{"compound": "amorphous HfO2 with 6.7 F per nm²", "system": "C atom (bonded to 3 H and Si; one of 6 alike) of intact adsorbed SiMe3(NHSiMe3), coverage 0.84 per nm²", "method": "HSE06 ΔSCF on r2SCAN+rVV10 geometries", "remark": "not checked against measurements; one small patch, and a learned potential made the glass; the surface is metastable, as it has a lower form", "core-level C 1s binding-energy shift (relative to C bonded to 3 H and Si in gaseous SiMe3(NHSiMe3)) [eV]": 0.27}
{"compound": "surface of dried amorphous SiO2, with exposed Si atoms under strain and 1.4 free OH per square nanometre", "system": "C atom (bonded to H, C and N; one of 2 alike) of intact adsorbed imidazole, adsorbate coverage of 0.69 per nm²", "method": "r2SCAN ΔSCF on r2SCAN+rVV10 geometries", "remark": "not checked against measurements; one small patch, and a learned potential made the glass; the surface is metastable, as it has a lower form", "core-level C 1s binding-energy shift (relative to C bonded to H, C and N in gaseous imidazole, a mean over 2 such atoms) [eV]": 1.59, "initial-state part of the C 1s shift (relative to C bonded to H, C and N in gaseous imidazole, a mean over 2 such atoms) [eV]": 2.35, "final-state (screening) part of the C 1s shift (relative to C bonded to H, C and N in gaseous imidazole, a mean over 2 such atoms) [eV]": -0.76}